DFT results

* Ga dangling-bond centre with two As and one O neighbours near the interface of Al2O3 and cation-terminated In0.5Ga0.5As(001), 0.5 Å into the In0.5Ga0.5As from interface 1, the upper cation-terminated (001) face of In0.5Ga0.5As against Al2O3, total charge +1, reaction: Ga-H + H on an anion → bare Ga + H2: hybrid DFT (HSE06) (remark: one path at one site in one model; not checked against measurements) initial-state energy relative to an isolated neutral dangling bond, gas-phase H2 and a hole at the valence-band maximum of In0.5Ga0.5As -1.42 eV, energy of the transition state measured from the separated neutral dangling bond, H2 gas molecule and hole at the top of the In0.5Ga0.5As valence band -0.64 eV, final-state energy relative to the isolated neutral dangling bond, gas-phase H2 and a hole at the In0.5Ga0.5As VBM -0.82 eV